Formula & Space group & Theory & Result \\
\hline
Li4RhIrO6 & C2 & r²SCAN shifted to the HSE06 gap & refractive index at 589 nm 1.72 \\
Ag$_{5}$PdF$_{8}$ & I-4, #82 & r²SCAN shifted to the HSE06 gap & refractive index at 589 nm 0.98 \\
CsAuBr₂Cl & I4/mmm, no. 139 & r²SCAN+rVV10 shifted to the HSE06 gap & refractive index at 589 nm 1.50 \\
Li$_{3}$La$_{2}$NpSe$_{6}$ & C2/m, #12 & r²SCAN+rVV10 shifted to the HSE06 gap & index of refraction at 25° to the a-axis for a wavelength of 589 nm 2.98; n (λ = 589 nm, E at 25° to b) 3.01 \\